[r2SCAN meta-GGA] K2Pb2Ti2O7 (space group No. 147): formation energy from the elements = -2.4 eV atom⁻¹
[r2SCAN meta-GGA] Ag2CuTaS4 (space group No. 111): formation energy from the elements = -0.6 eV atom⁻¹
[r2SCAN meta-GGA] Al3C4 (space group No. 194): formation energy from the elements = 0.1 eV atom⁻¹
[r2SCANh] In7Al8IrO24 (space group No. 164): formation energy from the elements = -2.5 eV atom⁻¹
[r2SCAN meta-GGA] Sr4Zr3O10 (space group No. 61): formation energy from the elements = -3.5 eV atom⁻¹
[r2SCAN meta-GGA] CaHfN2 (space group No. 129): formation energy from the elements = -1.6 eV atom⁻¹
[r2SCAN+D4] GeBr2 (space group P-3m1): formation energy from the elements = -0.5 eV atom⁻¹
[r2SCAN meta-GGA] CaIn (space group No. 139): formation energy from the elements = -0.6 eV atom⁻¹